Q: What does r2SCAN+rVV10 give for the orthorhombic RuGa2(111)/trigonal BaMg2Sb2(10-11) interface, fit 2?
A: The work of separation is 1.25 J m-2, the shortest distance across the interface is 2.68 Å and the interface dipole potential step ΔV is 1.28 eV.